According to LDA on r²SCAN+rVV10 geometries, a shorted MIM capacitor with a wurtzite Al0.67Sc0.33N(0001) dielectric and Pt(111) electrodes (8 cation planes thick, ordered alloy with zigzag chains of the rarer cation, fcc Pt strained to fit the film, single domain, with 1/3 F added for each outermost cation at its top interface, polarized away from the top interface) (remark: not checked against measurements; an interface reacted; includes any change in the interface's reconstruction) has an energy change from the stoichiometric interface (relative to F2 at 0 K, uncorrected) of -2.52 eV per F added.